DFT results

ZnF2(101), reaction Zn(acac)2* → Zn vacancy + Zn(acac)2(g) at a top Zn atom (originally bonded to 5 F), 1.32 nm² cell
functional: RPBE//r2SCAN+rVV10
remark: not checked against measurements; a state may be metastable
energy cost of releasing the etch product from the surface into the gas phase: 0.18 eV

α-AlF3(11-20), reaction Al(C2H5)* + 2 F* → Al vacancy + AlF2(C2H5)(g) at a top Al atom (originally bonded to 5 F), 1.39 nm² cell
functional: RPBE//r2SCAN+rVV10
remark: not checked against measurements
energy cost of releasing the etch product from the surface into the gas phase: 1.93 eV

SnF<sub>4</sub>(001), reaction SnI2* + 2 F* → Sn vacancy + SnF2I2(g) at a top Sn atom (originally bonded to 6 F), 1.65 nm² slab cell
functional: RPBE//r2SCAN+rVV10
remark: not checked against measurements; a state may be metastable
energy cost of releasing the etch product from the surface into the gas phase: 0.01 eV

bare bixbyite Sc2O3(111), reaction Sc(OCH3)3* + 3 H* (on O) → Sc vacancy holding 3 H + Sc(OCH3)3(g) at a top Sc atom (originally bonded to 5 O), 1.67 nm² cell
functional: rev-vdW-DF2//r2SCAN+rVV10
remark: not checked against measurements
energy cost of releasing the etch product from the surface into the gas phase: 5.32 eV

HfF<sub>4</sub>(100), reaction Hf(CF3COO)4* → Hf vacancy + Hf(CF3COO)4(g) at a top Hf atom (originally bonded to 6 F), 1.52 nm² slab cell
functional: rev-vdW-DF2//r2SCAN+rVV10
remark: not checked against measurements; a state may be metastable
energy cost of releasing the etch product from the surface into the gas phase: 3.24 eV

surface-fluorinated monoclinic HfO<sub>2</sub>(-111) (F coverage: 18.3 atoms/nm²), reaction Hf(CF3COO)2* + 2 F* → Hf vacancy + HfF2(CF3COO)2(g) at a top Hf atom (originally bonded to 6 F; already out on the surface, 6.3 Å from its lattice site), after surface restructuring, in a cell of 1.31 nm²
functional: ωB97M-V//r2SCAN+rVV10
remark: not checked against measurements; the surface has many rebuilt forms, and lower ones may exist; the surface is metastable, as it has a lower form
energy cost of releasing the etch product from the surface into the gas phase: 3.80 eV

LaCl<sub>3</sub>(10-10), reaction La(THF)2* + 3 Cl* → La vacancy + LaCl3(THF)2(g) at a top La atom (originally bonded to 8 Cl), 1.96 nm² slab cell
functional: r2SCAN+rVV10
remark: not checked against measurements; a state may be metastable
energy cost of releasing the etch product from the surface into the gas phase: 4.30 eV

F-terminated β-Ga<sub>2</sub>O<sub>3</sub>(010) (11.6 F/nm²), reaction Ga(tfac)3* → Ga vacancy + Ga(tfac)3(g) (tfac = trifluoroacetylacetonate) at a top Ga atom (originally bonded to 3 F and 2 O), 1.37 nm² slab cell
functional: HSE06-D3(BJ)//r2SCAN+rVV10
remark: not checked against measurements; a state may be metastable; crowded by its periodic images; the surface is metastable, as it has a lower form
energy cost of releasing the etch product from the surface into the gas phase: 3.13 eV

(100) ScF<sub>3</sub> at the fivefold site, reaction ScI2* + F* → Sc vacancy + ScFI2(g) at a top Sc atom (originally bonded to 5 F), 1.62 nm² slab cell
functional: HSE06-D3(BJ)//r2SCAN+rVV10
remark: not checked against measurements; a state may be metastable; includes a rearrangement of the surface; the vacancy's form may be peculiar to r2SCAN+rVV10
energy cost of releasing the etch product from the surface into the gas phase: 6.10 eV

β-ZrF4(100) with one added ZrF4 unit, reaction Zr(N2H4)2* + 4 F* → ZrF4(N2H4)2(g) at the added Zr atom (originally bonded to 6 F), 1.54 nm² cell
functional: HSE06-D3(BJ)//r2SCAN+rVV10
remark: not checked against measurements; a state may be metastable
energy cost of releasing the etch product from the surface into the gas phase: 3.02 eV

anatase TiO<sub>2</sub>(101) fluorinated to 10.3 F per nm², reaction TiH3* + F* → Ti vacancy + TiH3F(g) at a top Ti atom (originally bonded to 4 O and 2 F), 1.16 nm² slab cell
functional: ωB97M-V//r2SCAN+rVV10
remark: not checked against measurements; a state may be metastable
energy cost of releasing the etch product from the surface into the gas phase: 3.46 eV

clean (100) surface of CaO, reaction Ca(HCOO)2* + 2 H* (on O) → Ca vacancy holding 2 H + Ca(HCOO)2(g) at a top Ca atom (originally bonded to 5 O), 1.37 nm² slab cell
functional: RPBE//r2SCAN+rVV10
remark: not checked against measurements; a state may be metastable
energy cost of releasing the etch product from the surface into the gas phase: 2.20 eV

CaF<sub>2</sub>(111), reaction Ca(OCH3)* + F* → Ca vacancy + CaF(OCH3)(g) at a top Ca atom (originally bonded to 7 F), 1.52 nm² slab cell
functional: RPBE//r2SCAN+rVV10
remark: not checked against measurements
energy cost of releasing the etch product from the surface into the gas phase: 4.54 eV

MgCl<sub>2</sub>(10-14), reaction Mg(OH)2* → Mg vacancy + Mg(OH)2(g) at a top Mg atom (originally bonded to 5 Cl), 1.56 nm² slab cell
functional: HSE06-D3(BJ)//r2SCAN+rVV10
remark: not checked against measurements
energy cost of releasing the etch product from the surface into the gas phase: 4.92 eV

CoF<sub>2</sub>(110), reaction Co* + 2 F* → Co vacancy + CoF2(g) at a top Co atom (originally bonded to 5 F), 1.25 nm² slab cell
functional: r2SCAN+rVV10
remark: not checked against measurements
energy cost of releasing the etch product from the surface into the gas phase: 4.46 eV

chlorinated monoclinic HfO2(-111), with 9.2 Cl per nm², reaction Hf(acnac)3* + Cl* → Hf vacancy + HfCl(acnac)3(g) (acnac = 4-iminopent-2-en-2-olate) at a top Hf atom (originally bonded to 4 O and 3 Cl), 1.31 nm² cell
functional: RPBE//r2SCAN+rVV10
remark: not checked against measurements; includes the strain of a crowded layer; may include a rearrangement of the surface
energy cost of releasing the etch product from the surface into the gas phase: -1.84 eV

LaF<sub>3</sub>(0001), reaction La(SCH3)2* + F* → La vacancy + LaF(SCH3)2(g) at a top La atom (originally bonded to 9 F), 1.33 nm² slab cell
functional: HSE06-D3(BJ)//r2SCAN+rVV10
remark: not checked against measurements
energy cost of releasing the etch product from the surface into the gas phase: 6.72 eV

fluorinated rutile SnO<sub>2</sub>(110) (9.3 F/nm²), reaction SnH4* → Sn vacancy + SnH4(g) at a top Sn atom (originally bonded to 5 O and 1 F), 1.29 nm² slab cell
functional: ωB97M-V//r2SCAN+rVV10
remark: not checked against measurements; a state may be metastable; sensitive to the slab's thickness; the last uptake includes an O atom's return to its site
energy cost of releasing the etch product from the surface into the gas phase: 1.02 eV

InF3(01-12), reaction In(OH)2* + F* → In vacancy + InF(OH)2(g) at a top In atom (originally bonded to 6 F), 1.17 nm² cell
functional: rev-vdW-DF2//r2SCAN+rVV10
remark: not checked against measurements
energy cost of releasing the etch product from the surface into the gas phase: 4.57 eV

Ni(111) + adatom, reaction Ni(PF3)3* → Ni(PF3)3(g) at the added Ni atom (originally bonded to 3 Ni), 1.30 nm² slab cell
functional: r2SCAN+rVV10
remark: not checked against measurements; a state may be metastable
energy cost of releasing the etch product from the surface into the gas phase: 3.10 eV

YF<sub>3</sub>(010), reaction Y(CO)* + 3 F* → Y vacancy + YF3(CO)(g) at a top Y atom (originally bonded to 8 F), 1.66 nm² slab cell
functional: rev-vdW-DF2//r2SCAN+rVV10
remark: not checked against measurements
energy cost of releasing the etch product from the surface into the gas phase: 5.46 eV

HfF<sub>4</sub>(-111), reaction HfCl* + 3 F* → Hf vacancy + HfF3Cl(g) at a top Hf atom (originally bonded to 6 F), 1.78 nm² slab cell
functional: r2SCAN+rVV10
remark: not checked against measurements
energy cost of releasing the etch product from the surface into the gas phase: 2.92 eV

GaF3(01-12) at its fivefold site, reaction Ga(OiPr)2* + F* → Ga vacancy + GaF(OiPr)2(g) at a top Ga atom (originally bonded to 5 F), 2.01 nm² cell
functional: rev-vdW-DF2//r2SCAN+rVV10
remark: not checked against measurements; a state may be metastable
energy cost of releasing the etch product from the surface into the gas phase: 3.92 eV

NiCl2(10-14), reaction Ni(acnac)* + Cl* → Ni vacancy + NiCl(acnac)(g) (acnac = 4-iminopent-2-en-2-olate) at a top Ni atom (originally bonded to 5 Cl), 1.44 nm² cell
functional: ωB97M-V//r2SCAN+rVV10
remark: not checked against measurements; another spin state is close in energy
energy cost of releasing the etch product from the surface into the gas phase: 3.06 eV